amorphous SiOCN (hydrogen content 11 at.%, cell composition Si40O40N18C10H14), reaction Si-C + NH3 → Si-NH2 + H-C of one molecule with one Si-C bond, attack on one representative Si center with 2 O, 1 N and 1 C neighbors, breaking its 1.88 Å bond to C with 2 H and 2 Si neighbors at 106°, 106° and 129° to that bond | r²SCAN+rVV10 (remark: this method missed its lab check on reaction energies; the glass is a bond-switching model) | reaction energy (from the free gas and the empty glass, negative if favourable) 0.85 eV
NH2 adsorbed on Ru(0001) precovered with 9.8 NH per nm², 1.02 nm² cell | rev-vdW-DF2 (remark: the layer rearranges into a higher form than its reference, and a lower one may exist) | net Bader charge on the adsorbate -0.37 e | work function change on adsorption -0.23 eV | highest harmonic wavenumber of the adsorbate 3416 cm-1
amorphous 1:2:1 indium-gallium-zinc oxide, O atom (bonded to 1 In, 1 Ga and 1 Zn; 2.52 Å from the defect) at an O vacancy holding one H (charge +1; as H on metal; the missing O was bonded to 1 In and 2 Ga; nearest metals Ga at 1.9 Å, In at 2.0 Å, Ga at 2.9 Å, In at 3.1 Å and Zn at 3.3 Å) | DFT (r2SCAN) (remark: not checked against measurements; a learned potential made the glass; includes a lasting rearrangement of the glass; without the cell's charged background, about 0.2 eV higher per unit of positive charge; with the core hole its sign may differ) | initial-state O 1s binding-energy shift (relative to its element's mean in the defect-free film) 0.03 eV | initial-state O 1s binding-energy shift (relative to the same atom without the defect) 0.31 eV
Sb in place of one Si atom 4.5 Å below the Si-terminated CoSi2(111) surface | rev-vdW-DF2 | height of Sb above the clean surface's top atoms -4.49 Å | displacement of Sb from the lattice site 0.05 Å | distance from Sb to the nearest Co 2.42 Å | distance from Sb to the nearest Si 2.76 Å | Bader charge of Sb 0.34 e | largest displacement of a host atom 0.20 Å
monoclinic HfO2, Mo interstitial defect (Mo_i), charge +3, spin 1/2, about C1 symmetry, nucleus: O with 1 Mo at 2.04 Å and 3 Hf at 2.17 to 2.18 Å, 2.04 Å from the atom with the most spin | hybrid DFT (HSE06) | isotropic ¹⁷O hyperfine coupling a -1.46 MHz | axial ¹⁷O hyperfine coupling b (A∥ = a + 2b) -7.97 MHz | quadrupole coupling eQVzz/h of ¹⁷O 3.06 MHz | field-gradient asymmetry η 0.89 | net spin on the atom (in its Voronoi cell) 0.052 electrons | net p spin on the atom (in its PAW sphere) 0.022 electrons
diamond cubic Si in Fd-3m, Fe–Sn defect pair (Fe_i–Sn_Si), charge +1, spin 3/2, about C2v symmetry, nucleus: Si with 4 Si at 2.33 to 2.36 Å, 4.8 Å from the atom with the most spin, mean of 2 alike | hybrid DFT (HSE06) (remark: the isotropic part lacks core polarization) | isotropic ²⁹Si hyperfine coupling a -2.06 MHz | axial ²⁹Si hyperfine coupling b (A∥ = a + 2b) -0.56 MHz
the gas-phase reaction W(CO)5(OH2) → W(CO)4(OH2) + CO | a collision-limit estimate on PBE0-D3(BJ) (remark: not checked against measurements) | log10 of an upper bound on the high-pressure rate constant in s⁻¹ (200 °C) -1.3 | log10 of an upper bound on the high-pressure rate constant in s⁻¹ (300 °C) 2.0 | log10 of an upper bound on the high-pressure rate constant in s⁻¹ (400 °C) 4.3
hydroxylated monoclinic ZrO2(-111), with 4.5 bridging OH per nm², etch step HCl(g) → Cl (on 1 Zr) + H (on 1 O) (HCl splitting its H-Cl bond, starting over Zr and O), 1.33 nm² cell | HSE06-D3(BJ)//r²SCAN+rVV10 | calculated gap of the thin slab with its surface states (before the step) 5.54 eV | highest occupied level of the slab (before the step, relative to vacuum) -7.23 eV | lowest unoccupied level of the slab (before the step, relative to vacuum) -1.69 eV | calculated gap of the thin slab with its surface states (with the products adsorbed) 5.52 eV
Mn_4/ML-WS2 (ML = monolayer), lowest-energy structure found, unreacted with the surface | r²SCAN+rVV10 (remark: this method missed its lab check; rests on an intact structure that is metastable against reacting with the surface) | energy to split into adsorbed clusters of 2 and 2 atoms 2.01 eV
amorphous 10:1:1 indium-gallium-zinc oxide, O atom (bonded to 2 In and 2 Zn at 2.02 to 2.20 Å), non-defective cell, melt-quench realization 3 | LAK on r²SCAN geometries (remark: such values missed their lab check; a learned potential made the glass; the sign means little, as η is near 1) | quadrupole coupling C_Q of ¹⁷O 2.30 MHz
Mg in I4/mmm | r²SCAN+SOC (remark: not checked against measurements; the lattice has imaginary phonons at 295 K in one or more functionals) | ballistic conductance per area (across the (001) plane) 0.921 ×10¹⁵ S/m² | ballistic conductance per area (across the (100) plane) 0.917 ×10¹⁵ S/m² | ballistic conductance per area (across the (110) plane) 0.919 ×10¹⁵ S/m² | ballistic conductance per area (across the (101) plane) 0.918 ×10¹⁵ S/m² | ballistic conductance per area (across the (111) plane) 0.919 ×10¹⁵ S/m² | ballistic conductance per area (mean over all planes) 0.916 ×10¹⁵ S/m²
the aqueous cleavage of the Ge-Ge bond of GeH2(OH)-GeH3 (a cluster model of germanium) by HF, 3 further explicit waters, etchant at 1 mol/L, an alternative to the lowest path found, direct path with no adduct | r²SCAN-D4/SMD//B3LYP-D4 (remark: this method missed its lab check; ωB97M-V's barriers for Ge and SiGe are far above those from measured etch rates) | Gibbs energy barrier at 25 °C (largest rise from the reactants or any minimum reached first) 135.1 kJ/mol